DFT results

Formula; Space group; Case; Method; Remark; Result
Y3Zn; Pnma, #62; -; r2SCAN; -; bulk modulus B0 47 GPa
As2S3; P63cm; -; G0W0@r²SCAN (with r²SCAN's spin-orbit coupling added); -; "calculated direct QP gap (G₀W₀+SOC) 3.08 eV; calculated energy difference between the lowest direct and fundamental quasiparticle gaps (G₀W₀ including spin–orbit coupling) 0.40 eV"
RbV12S4; Cmmm, #65; -; r2SCAN; the magnetic order is undecided; "maximum on-site magnetic moment 0.75 μB; volume magnetization μ0M 0.03 T; absolute value of the spin polarization at EF 13 %"
(1 0 3)-oriented LiHg2InS4 surface; I-4, #82; -; r2SCAN; -; surface energy γ 0.43 J m-2
Tl2Ba2Te3; I2_13, #199; -; r²SCAN+rVV10; -; bulk modulus B0 22 GPa
YCd2AsSe2; P-3m1; neutral Se vacancy, Se-rich; r²SCANh; -; energy of formation 3.88 eV
Ge5Te2S8; P-4; -; r2SCAN; -; ΔEf -0.31 eV per atom
CaHgMo2O8; P2/c, #13; H_{i}; the study of a defect in HSE06 (with r²SCAN+rVV10's lattice and size correction); -; HSE06 formation energy of H_i⁺ at the VBM (H2 gas reference) -2.07 eV
AgGa5Se8; P1; -; r²SCAN+rVV10; -; atomic volume 24.4 Å3/atom
CuSb31O48; P1, #1; -; r²SCANh; -; calculated E_gap 1.33 eV
Ca4Ir2HgGe; I4/mcm; -; r2SCAN; -; calculated E_gap 0.00 eV
AuHf30SnC15TeBr28; Cm, #8; -; r2SCAN; -; ΔEf -1.28 eV per atom
(0 1 0)-oriented AgFeSe2 surface; Ibam, #72; -; the study of adsorption in HSE06 (starting from r²SCAN's structures); -; adsorption energy E_ads of CO calculated with the HSE06 hybrid functional -0.01 eV
LaTi3TaN5; Pmmn; -; PBEsol; -; magnetic moment 0.00 Bohr magnetons per atom
Ti5CN4; R-3m, #166; -; r2SCAN; -; "ρ 5.31 g cm⁻³; energy relative to competing phases 11 meV per atom; cohesive energy per atom 6.78 eV per atom; DOS at the Fermi level 0.39 per eV per atom"
FePd6; C2/m, #12; -; r2SCAN; -; ΔEf -0.11 eV per atom